When a Sn atom (in C6H18N3Sn; bonded to 3 N, and to F of the surface) of reacted Sn(NMe2)4 (split into C6H18FN3Sn (with F from the slab, with no bond to the surface) and C2H6N (on Si)) on Si(100)-(2×1), with one F on each dimer atom (coverage 0.85 per nm²) is calculated with r2SCAN ΔSCF on r2SCAN+rVV10 geometries (remark: its lab check passed, but had no case like this; its calibration, in a metal, may not carry over; other products may be lower), the Sn 3d5/2 binding energy (referenced to the vacuum level of the adsorbate-free surface, calibrated to one measured line) is 492.57 eV. When a Sn atom (in C2H7OSn; bonded to O and 2 C, and to O of the surface) of the adsorbed product of the step O-SnMe3* + H2O → O-SnMe2(OH)* + CH4 (earlier: SnMe4 binds at O-H and loses Me as CH4) on am-InGaZnO4 with a surface OH concentration of 6.9 per nm² (adsorption density 0.86 nm⁻²) is calculated with HSE06 ΔSCF on r2SCAN+rVV10 geometries (remark: its lab check passed, but had no case like this; one small patch, and a learned potential made the glass; the surface is metastable, as it has a lower form; its calibration, in a metal, may not carry over; the product may have lower forms), the Sn 3d5/2 binding energy (referenced to the vacuum level of the adsorbate-free surface, calibrated to one measured line) is 491.93 eV.